Simulation summary

* hexagonal BaCuAs (P-6m2, #187): r2SCAN and r2SCAN+rVV10 ε(0) 18.6
* MgAl2H8 (P-3m1), electrons: r2SCAN+SOC thermopower S with 1e+18 carriers/cm³ at 600 K -636 μV/K, thermopower S with 1e+19 carriers/cm³ at 600 K -438 μV/K, thermopower S with 1e+20 carriers/cm³ at 600 K -243 μV/K, thermopower S with 1e+21 carriers/cm³ at 600 K -84 μV/K
* PtSnTe (Pca21), holes: HSE06+SOC thermopower S with 1e+18 carriers/cm³ at room temperature 372 μV/K, thermopower S with 1e+19 carriers/cm³ at room temperature 279 μV/K, thermopower S with 1e+20 carriers/cm³ at room temperature 136 μV/K, thermopower S with 1e+21 carriers/cm³ at room temperature 55 μV/K
* tetragonal BaBi2Al4O12 (I4/m, #87), absolute temperature 600 K: r²SCAN κph 2.6 W/m·K, isotopically pure lattice thermal conductivity 2.6 W/m·K, lattice thermal conductivity at a grain size of 100 nm 2.1 W/m·K, lattice heat diffusivity 0.81 mm²/s, volumetric heat capacity at constant volume 3.17 MJ/(m³ K), heat-capacity-weighted mean anharmonic linewidth relative to frequency (%) 2.8